DFT results

DD-PBE0 on HSE06 geometries run on beta-Si3N4 in P63/m, Ti on Si's site next to a vacancy of N, charge -3, spin 1, on the N site with 3 Si at a mean 1.74 Å, about Cs symmetry, nucleus: Si with 4 N at 1.71 to 1.75 Å, 5.14 Å from the atom with the most spin, mean of 2 alike (remark: the ground state is unsure) finished: Voronoi spin population of the atom = 0.003 electrons
DFT-r2SCAN run on α-Al2O3 in #167, O interstitial, spin-polarized, total moment 0 μB at charge state 0 and 1 μB at charge state -1 (remark: one charge is never the lowest (negative U); such energies were too low in their lab check) finished: E_abs for electron photoemission to the conduction band from q = -1 (vertical) = 6.12 eV, Eem^vert (h⁺ capture, initial q = -1) = 1.03 eV
ωB97X-D3(BJ) run on the gas-phase abstraction RhH(CO)4 + H → Rh(CO)4 + H2 finished: r(Rh–H) of the reacting bond in the first reactant = 1.58 Å, Mayer bond order of the reacting Rh-H bond in the first reactant = 0.78, Rh partial charge in the first reactant (Hirshfeld scheme) = 0.16 e
r2SCAN+rVV10 + spin-orbit coupling run on O adatom on a freestanding SnO monolayer (remark: such values missed their lab check) finished: (2+/0) transition level above the valence band = 0.17 eV, (2+/0) transition level below the conduction band = 3.24 eV, Fermi-level position of the +2/0 charge-state transition, with the vacuum level as zero = -5.69 eV, (0/2-) transition level above the valence band = 2.28 eV, (0/2-) transition level below the conduction band = 1.13 eV, Fermi-level position of the 0/-2 charge-state transition, with the vacuum level as zero = -3.58 eV